Task: estimate the r2SCAN shifted to the HSE06 gap result for CsNaCeO3 (space group P21/m).
Answer: refractive index at long wavelengths 1.81, electronic permittivity 3.29, refractive index at 589 nm 1.86, birefringence at long wavelengths 0.126, birefringence at 589 nm 0.143 and Abbe number 25

Q: What does r2SCAN+rVV10 give for RbIn2TaCl8 (space group P2/m)?
A: The electron mass (at 7° from [101]) is 0.81 m_e, the electron mass (at 19° from [10−1]) is 2.6 m_e and the electron mass (along b) is 7.1 m_e.

Q: What does DFT-r2SCAN give for Ta4W2Al3C3 (space group C2/c)?
A: The states at the Fermi level per eV per atom of its element (Ta 5d) is 0.44, the states at the Fermi level per eV per atom of its element (W 5d) is 0.61, the states at the Fermi level per eV per atom of its element (Al 3p) is 0.079 and the states at the Fermi level per eV per atom of its element (C 2p) is 0.067.

Task: estimate the DFT-r2SCAN result for Y3CmZr4O14 (space group R-3m, rhombohedral).
Answer: electron mass (in the ab plane) 0.74 m_e and electron mass (along c) 0.76 m_e

Q: What does r2SCAN+rVV10 give for LaSr2LiTe4 (space group P2/m, monoclinic)?
A: The quadrupole coupling size (La) is 25.2 MHz and the highest NQR line (La) is 5.38 MHz.

Task: estimate the DFT-r2SCAN result for Au3Ge (space group Pmm2, orthorhombic).
Answer: volume 17.7 Å³/atom

Q: What does DFT-r2SCAN give for Rh3FeSb8 (space group P2/m, monoclinic)?
A: The mean Bader basin volume (Fe) is 13.7 Å³, the mean Bader basin volume (Rh) is 19.0 Å³ and the mean Bader basin volume (Sb) is 24.5 Å³.

Task: estimate the DFT-r2SCAN result for Au6BaSi (space group R-3m, rhombohedral).
Answer: plasma frequency 4.77 eV, rms Fermi velocity 7.46 ×10⁵ m/s, resistivity times mean free path 17.3 ×10⁻¹⁶ Ω m², lowest plasma frequency 3.80 eV, highest plasma frequency 5.19 eV and resistivity times mean free path along best axis 15.5 ×10⁻¹⁶ Ω m²

Task: estimate the r2SCAN+U result for CaGe2VO7 (space group C2, monoclinic).
Answer: magnetisation 0.087 T

Task: estimate the DFT-r2SCAN result for U2SiO8·2H2O (space group Fddd, orthorhombic).
Answer: field gradient Vzz (Si) 2.33 ×10²¹ V/m² and field gradient's asymmetry (Si) 0.98

Task: estimate the DFT-r2SCAN result for Ni2Sc6Ge (space group Immm, orthorhombic).
Answer: interband ε2 (0.5 eV) 69, interband ε2 (0.75 eV) 46, interband ε2 (1 eV) 36, interband ε2 (1.25 eV) 29, interband ε2 (1.5 eV) 23 and interband ε2 (2 eV) 18

Task: estimate the DFT-r2SCAN result for Au4La3Si4 (space group Immm, orthorhombic).
Answer: colour CIELAB (L*) 77, colour CIELAB (a*) 1, colour CIELAB (b*) 0.00 and colour CIELAB (C*) 1

Q: What does DFT-r2SCAN give for CaAg5Al7 (space group Imm2)?
A: The plasma frequency is 4.79 eV, the rms Fermi velocity is 8.26 ×10⁵ m/s, the resistivity times mean free path is 18.3 ×10⁻¹⁶ Ω m², the lowest plasma frequency is 4.49 eV, the highest plasma frequency is 5.16 eV and the resistivity times mean free path along best axis is 16.1 ×10⁻¹⁶ Ω m².

Task: estimate the DFT-r2SCAN result for PuPaMg2O8 (space group Cmmm, orthorhombic).
Answer: distance to the next valence band of its spin 0.57 eV

Q: What does r2SCAN+U give for Sr2FeRhO6 (space group R-3)?
A: The electrons per atom (filled shells, Fe 3d) is 5.7, the band centre from the Fermi level (filled shells, Fe 3d) is -5.98 eV, the electrons per atom (filled shells, Rh 4d) is 6.7, the band centre from the Fermi level (filled shells, Rh 4d) is -4.40 eV, the electrons per atom (filled shells, O 2p) is 5.1 and the band centre from the Fermi level (filled shells, O 2p) is -3.00 eV.

Q: What does r2SCAN+U+rVV10 give for Cu2NpCl6 (space group P21/c)?
A: The field gradient Vzz (Cu) is -1.87 ×10²¹ V/m², the field gradient's asymmetry (Cu) is 0.81, the quadrupole coupling size (Cu) is 9.97 MHz and the highest NQR line (Cu) is 5.51 MHz.

Task: estimate the DFT-HSE06 result for InCrSbF6 (space group P1).
Answer: calculated least direct gap 3.59 eV and calculated band gap with spin-orbit coupling 3.34 eV

Task: estimate the DFT-r2SCAN result for h-BN-type ZnO (space group P63/mmc).
Answer: nearest neighbours (Zn–O) 1.97 Å

Task: estimate the DFT-r2SCAN result for PuLa3O7 (space group Cmcm, orthorhombic).
Answer: calculated least direct gap 1.21 eV and calculated band gap with spin-orbit coupling 1.18 eV

Task: estimate the r2SCAN+rVV10 result for zincblende HgS.
Answer: reflectance (450 nm) 31 %, reflectance (550 nm) 27 %, reflectance (633 nm) 26 % and reflectance (650 nm) 26 %

Task: estimate the DFT-r2SCAN result for Ni5Co (space group P4/mmm, tetragonal).
Answer: colour CIELAB (L*) 86, colour CIELAB (a*) 0.00, colour CIELAB (b*) -1 and colour CIELAB (C*) 1

Q: What does r2SCAN+rVV10 give for Th(C2O4)2·4H2O (space group C2/c, monoclinic)?
A: The bulk modulus is 35 GPa.

Task: estimate the DFT-r2SCAN result for ZnMoNb2 (space group P4/mmm, tetragonal).
Answer: bulk modulus 184 GPa

Task: estimate the DFT-r2SCAN result for GaHfRu2 (space group P4/mmm, tetragonal).
Answer: states at the Fermi level per eV per atom of its element (Ru 4d) 0.64, states at the Fermi level per eV per atom of its element (Hf 5d) 0.35, states at the Fermi level per eV per atom of its element (Ga 4s) 0.015 and states at the Fermi level per eV per atom of its element (Ga 4p) 0.17

Task: estimate the DFT-HSE06 result for NpPa2PbO8 (space group I-4m2, tetragonal).
Answer: calculated least direct gap 2.11 eV

Task: estimate the r2SCAN+U result for WTiMnO6 (space group P-31c, trigonal).
Answer: nearest neighbours (W–O) 1.92 Å, nearest neighbours (Ti–O) 1.96 Å and nearest neighbours (Mn–O) 2.21 Å

Q: What does r2SCAN+rVV10 give for C14H16Cu2I2N2S (space group P-1, triclinic)?
A: The field gradient Vzz (S) is -21.4 ×10²¹ V/m², the field gradient's asymmetry (S) is 0.67, the quadrupole coupling size (S) is 35.9 MHz and the highest NQR line (S) is 19.3 MHz.

Task: estimate the DFT-r2SCAN result for Sc2LaO2N (space group P-3m1, trigonal).
Answer: states at the Fermi level 0.18 per eV per atom

Task: estimate the r2SCAN+rVV10 result for Ba4GeSb4 (space group P42/nmc, tetragonal).
Answer: band centre from the valence band top (filled shells, Sb 5s) -8.37 eV, electrons per atom (filled shells, Sb 5p) 4.5 and band centre from the valence band top (filled shells, Sb 5p) -1.46 eV

Task: estimate the DFT-HSE06 result for Rb2O3H (space group Fmmm, orthorhombic).
Answer: calculated band gap 2.53 eV

Task: estimate the r2SCAN+rVV10 result for La3GaBr3 (space group Pm-3m).
Answer: shear modulus 26.4 GPa, Young's modulus 67.0 GPa, Poisson ratio 0.27, density 5.29 g/cm³, hydrostatic bulk modulus 48.6 GPa and universal anisotropy index 2.6

Q: What does r2SCAN+U give for Mn3O4 (space group I41/a, tetragonal)?
A: The mean Bader basin volume (Mn) is 9.3 Å³ and the mean Bader basin volume (O) is 12.6 Å³.